Simulation summary

## zinc-blende AlP in F-43m, Re on Al's site
r2SCAN meta-GGA results
Q_Bader(Re), q = +2: 0.75 e
Q_Bader(Re), q = +1: 0.67 e
Q_Bader(Re), q = 0: 0.56 e